Computed values

According to ωB97X-D3(BJ), gaseous Re(O)Me⁻ (quartet, anion of: methyloxorhenium) (remark: a ground state's spin is unsure) has a stockholder (Hirshfeld) charge on Re of -0.20 e, a stockholder (Hirshfeld) charge on O of -0.49 e, a Hirshfeld charge of the methyl ligand of -0.32 e, a Hirshfeld spin population ρ_spin(Re) of 2.73, a Hirshfeld spin population ρ_spin(O) of 0.17 and a Hirshfeld-partitioned spin population of the methyl fragment of 0.10.
At the HSE06-D3(BJ)//r2SCAN+rVV10 level, the reaction Ga(C2H5)2* → GaC2H5* + H* + C2H4(g) (β-hydride elimination; the group's β H atom goes to a surface Si atom that is three or more bonds from its site) at the two atoms of one dimer (Si-Ga(C2H5)2 and Si-H) on otherwise adsorbate-free Si(001)-(2×1) (2.36 nm² slab cell) (remark: not checked against measurements; the initial surface has a lower form; the surface rearranged as it relaxed) shows an overall reaction energy, products separated of 0.14 eV and a reaction energy with products still adsorbed of -0.32 eV.
According to r2SCAN with HSE06 band edges + a polaron self-interaction correction, a Mg_Al center in ordered Sc0.125Al0.875N in Cm (ordered alloy, Wyckoff position 2a, coordinated by 4 N at an average distance of 1.91 Å) (remark: such peaks were too low in GaN; this method missed its lab check on levels) has a luminescence band maximum for radiative capture of an electron by the defect with charge 0 of 3.63 eV.
According to HSE06 on r2SCAN geometries, a Ga atom (neighbours O at 1.83, 1.85 and 1.90 Å; nearest metal Ga at 3.12 Å; 1.83 Å from the defect) with the most spin in its sphere at an O vacancy (charge +1; the missing O was bonded to 1 Ga and 3 Zn; nearest metals Ga at 1.8 Å, Zn at 2.1 Å, Zn at 2.9 Å, Zn at 3.1 Å and Ga at 3.3 Å) in amorphous InGaZnO4 (cooled at 3 K/ps) (remark: a learned potential made the glass; it may ionize in a larger cell; this form is never the stable one in HSE06) has a s contribution to the local spin moment in the PAW sphere of 0.120 electrons, a p component of the local spin magnetization in the PAW sphere of 0.118 electrons and a d-orbital spin population in the atom's PAW sphere of 0.004 electrons.
At the ωB97X-D3(BJ) level, gaseous H2NO⁻ (singlet, anion of: aminoxyl radical) shows a r(N-O) of 1.425 Å, a center–ligand internuclear distance R(N–H) of 1.029 Å, a hydrogen–nitrogen–hydrogen angle of 102 degrees and a hydrogen–nitrogen–oxygen angle of 107 degrees.
According to transition-state theory on HSE06-D3(BJ)//r2SCAN+rVV10, BCl3 adsorbed on methylated amorphous SiO2 with 2.8 Si-CH3/nm² and 1.4 OH/nm² (model of SiOCH) (lateral cell area 1.45 nm², under 10 Pa of gas) (remark: not checked against measurements; one patch of a glass that a learned potential made; the slab may have a lower form) has a log10 of the equilibrium site occupancy (fraction of sites) by the intact molecule at 250 °C, neglecting reactions of -8.7.
According to harmonic transition-state theory on rev-vdW-DF2, the reaction Ru(chd)(CO)3* → Ru(CO)3* + chd* on Ru(0001) precovered with 7.5 O per nm² (1.59 nm² cell, chd: 1,3-cyclohexadiene) (remark: this method missed its lab check on clean surfaces' barriers; only an estimate, as no saddle converged; may be too fast, as any rise to the separated fragments isn't counted) has a log₁₀ of the forward rate constant k_f (s⁻¹) at 200 °C of -9.0, a log₁₀ of the forward rate constant k_f (s⁻¹) at 300 °C of -4.5, a log₁₀ of the forward rate constant k_f (s⁻¹) at 400 °C of -1.3 and a log10 of the unblocked reaction probability per gas-surface encounter at 300 °C (no blocking by the layer) of -2.8.
According to LAK on r2SCAN geometries, interstitial H (charge 0; as H on metal; nearest metals Zn at 1.7 Å, Zn at 2.0 Å, Ga at 2.6 Å, Ga at 3.3 Å and In at 3.3 Å) in amorphous In-Ga-Zn oxide (In:Ga:Zn = 1:1:2) (remark: not checked against measurements; a learned potential made the glass; the structure isn't a minimum in HSE06; this form is never the stable one in HSE06) has a square root of the second central moment of the full EPR spectrum due to In, Ga and H hyperfine interactions of 16.7 mT, an RMS field spread σ_B of the whole In, Ga and H EPR hyperfine pattern about its center of gravity (largest single-nucleus contribution excluded) of 10.2 mT and a spin delocalization (participation ratio, fraction of the ~160-atom cell) of 0.032.
At the r2SCAN-D4/SMD//B3LYP-D4 level, the HF-assisted Si-Ge hydrolysis step in aqueous etching of SiGe (modeled by the Si(GeH3)(OH)2-GeH3 cluster) (3 more waters included explicitly, 1 mol dm⁻³ etchant, proceeds directly with no adduct) (remark: this method missed its lab check; in ωB97M-V/SMD it lies below a neighboring minimum, so is no barrier from that side) shows a Gibbs free energy of TS2 (2 H transfers) relative to the separated reactants at 25 °C of 47.5 kJ mol⁻¹.
At the PBEsol on r2SCAN+rVV10 geometries level, the perovskite polymorph of SrTiO3 (strained (110) film lattice-matched in plane to SrMoO3, P1 space group, indexed on the pseudocubic cell with a ≤ b) (remark: this method missed its lab check; its symmetry isn't settled) shows an a-axis high-frequency permittivity ε_∞ of 6.08, a high-frequency relative permittivity ε_∞ in the b direction of 6.05 and a high-frequency dielectric constant along c of 5.85.
At the r2SCAN+rVV10 level, AlCl3 adsorbed on 4H-SiC(000-1), with one H on each top C atom (coverage 1.02 per nm², intact) (remark: not checked against measurements) shows an energy of adsorption from half an isolated Al2Cl6 molecule of 0.25 eV.
According to r2SCAN+rVV10 on rescaled r2SCAN geometries, the bound H–vacancy pair, with the vacancy on the N site, in vanadium nitride in P-6m2 (remark: not checked against measurements) has a log10 of the vacancy concentration per host atom required to trap 50% of the H at 100 °C of -15.3, a log10 of the vacancy concentration per host atom required to trap 50% of the H at 400 °C of -8.7 and a log10 of the vacancy concentration per host atom required to trap 50% of the H at 800 °C of -5.7.
According to LAK + Boltzmann transport with a constant mean free path, Ca2Ni12As7 in P-6 (geometry optimized at the r²SCAN level) (remark: the same calculation in r2SCAN missed its lab check; the mean Hall coefficient's sign depends on the scattering that is assumed; so anisotropic that a polycrystal's value can lie far from the mean) has a single-band carrier concentration at 295 K from the absolute value of the mean R_H of 14.8 ×10²² cm⁻³ and a μ_H/λ at 295 K (mean free path λ in nm) of 0.234 cm²/Vs.
At the ωB97X-D3(BJ) level, gaseous RuMe2 (name: dimethylruthenium) shows a stockholder (Hirshfeld) charge on Ru of 0.37 e, a Hirshfeld charge on each CH3 ligand of -0.18 e, a Hirshfeld spin population ρ_spin(Ru) of 1.95 and an unpaired spin population on each methyl ligand from Hirshfeld analysis of 0.03.
According to ωB97M-V//ωB97X-D3(BJ), gaseous SiMe2(OH) (name: hydroxodimethylsilicon) has a root-mean-square orbital radius r_rms of the excess electron (relaxed anion) of 1.9 Å.
According to r2SCAN+rVV10, an m-ZrO2 (111) slab in vacuum (P21/c, 5 cation layers) (surface loading of 1 H2O for every 49 Å² of each face) (remark: not checked against measurements) has a CN_eff (cation layer 1 from the surface, two-face average) of 5.9, a CN_eff (cation layer 2 from the surface, two-face average) of 6.6 and a CN_eff (cation layer 3 from the surface, two-face average) of 6.7.
At the rev-vdW-DF2 level, CHNH* → HCN* + H* on C49 TiSi2(021) (Si-terminated, a < c < b setting) (remark: not checked against measurements) shows a reaction energy relative to isolated adsorbed species, without coadsorbate interactions of -0.19 eV.
At the rev-vdW-DF2 level, Hf(NH2)Cl3* + H* → Hf(NH2)Cl2* + HCl* on HfN(100) (Hf/N termination) (remark: this method missed its lab check; the program warned about an electronic state; freeing the products takes more than this barrier; a much lower path may exist; probably too high; only an estimate, as no saddle converged; a reactant or product has no intact minimum) shows an E_a relative to separately adsorbed reactants of 3.04 eV.
At the HSE06 on r2SCAN+rVV10 geometries level, Ca-doped monoclinic Hf0.5Zr0.5O2 (P21/c) with Ca on 6.25% of cation sites and charge-compensating vacancies on 3.12% of O sites (epitaxial constraint: polar phase (001), biaxial strain 0%, orientation of lowest energy for this phase, 1 SQS, Hf15Zr15Ca2O62) (remark: not checked against measurements) shows a computed band gap (counting any defect levels) of 5.33 eV.
At the r2SCAN ΔSCF level, P on O's site in monoclinic HfO2 in P21/c (charge +1, on the O site with 3 Hf at 2.04 to 2.14 Å, atom: O with 1 P at 1.78 Å and 3 Hf at 2.11 to 2.23 Å, 1.8 Å from the defect) (remark: such values missed their lab check) shows an O 1s binding energy shift with respect to the corresponding site in the pristine bulk of 1.58 eV, a ΔE_B(O 1s) relative to the perfect-crystal O site average of 1.34 eV, an initial-state component of the oxygen 1s XPS chemical shift, referenced to the same crystallographic site in the defect-free host of 1.75 eV and a ΔE_B(O 1s) due to final-state effects (vs. the same site in the pristine host) of -0.17 eV.
According to ωB97M-V without VV10//ωB97X-D3(BJ), gaseous ZnHBr (name: bromohydridozinc) (remark: not checked against measurements) has a mean static electronic polarizability ⟨α⟩ of 7.11 Å3.
At the r2SCAN+rVV10 level, an m-Hf0.5Zr0.5O2 (-111) slab in vacuum (P21/c, 4 cation layers) (Hf and Zr alternating from plane to plane, clean and uncapped) (remark: the same calculation in HSE06 missed its lab check; the k-mesh can miss a band edge) shows a mean bulk-based ionization potential (IP) of the top and bottom surfaces of 7.21 eV.
At the RPBE at r2SCAN's lattice level, a P_Si center in sinoite (disilicon dinitride oxide) (defect charge +1, C1 point symmetry) shows a P-O bond distance at the defect site of 1.578 Å.
At the DD-RSH-CAM level, a P_i center in alpha-gallium oxide in R-3c shows a shortest P–O separation, defect charge +5 of 1.69 Å, a shortest P–O separation, defect charge +3 of 1.57 Å, a shortest P–O separation, defect charge +1 of 1.75 Å and a shortest P–O separation, defect charge -1 of 1.56 Å.